{"formula": "orthorhombic BrCdCl", "sg": "Pnma, No. 62", "xc": "HSE06", "computed direct band gap [eV]": 3.78, "computed Eg (with SOC) [eV]": 3.64}
{"formula": "orthorhombic Cs2F10K2Mg3", "sg": "Cmce, No. 64", "xc": "HSE06", "computed direct band gap [eV]": 8.54}
{"formula": "monoclinic CaGaGeN3", "sg": "Cc, No. 9", "xc": "HSE06", "computed direct band gap [eV]": 3.85, "computed Eg (with SOC) [eV]": 3.85}
{"formula": "monoclinic Hf2Ir2Rh5Sb7Ta4", "sg": "C2, No. 5", "xc": "r2SCAN", "computed direct band gap [eV]": 0.98}
{"formula": "monoclinic I4LuNa", "sg": "P2/c, No. 13", "xc": "HSE06", "computed direct band gap [eV]": 4.33, "mass density [g/cc]": 4.53}
{"formula": "triclinic AsB7K4Nb4O24", "sg": "P1, No. 1", "xc": "HSE06", "computed direct band gap [eV]": 4.50, "computed Eg (with SOC) [eV]": 4.44}
{"formula": "monoclinic Bi4CaO9", "sg": "P2/c, No. 13", "xc": "HSE06", "computed direct band gap [eV]": 2.38, "computed Eg (with SOC) [eV]": 2.10}
{"formula": "trigonal KNbO6Te", "sg": "P312, No. 149", "xc": "r2SCAN", "computed direct band gap [eV]": 2.76}